First-principles data

* NiSi in Pnma, arsenic–carbon pair, where arsenic replaces silicon and carbon is displaced from the center of a vacant nickel site,, MnP-type, 96-site supercell, r = 3.41 Å (lattice-site spacing 3.93 Å), sharing 1 host neighbour(s), C environment 4 Si, 1 Ni: DFT-r2SCAN nearest C–Si separation 1.89 angstrom, displacement of C from the ideal lattice site 0.92 angstrom